First-principles data

formula & symmetry & system & method & result \\
\hline
Ba2ScAsO6 & Fm-3m & - & PET-OMat-S (machine-learned potential) & lowest optical phonon at the zone centre (negative if imaginary) 129.1 cm⁻¹; mean lattice thermal conductivity at 300 K 6.872 W/(m K); mean lattice thermal conductivity at 300 K with a single isotope of each element 6.905 W/(m K) \\
BeMg3SeTeS2 & Cm, no. 8 & +1.6% [010] uniaxial strain & DFT (PBEsol) & lowest optical phonon at the zone centre (negative if imaginary) 58.09 cm⁻¹; mean electronic relative permittivity 5.111; long-wavelength refractive index (mean over directions) 2.261 \\
orthorhombic vanadium disilicide (VSi$_{2}$) & Fddd & - & DFT (PBEsol) & lowest optical phonon at the zone centre (negative if imaginary) 201.6 cm⁻¹ \\
orthorhombic Sn$_{7}$C & Pmm2 & [001] axis strained uniaxially by +0.75% & DFT (PBEsol) & lowest optical phonon at the zone centre (negative if imaginary) 31.63 cm⁻¹ \\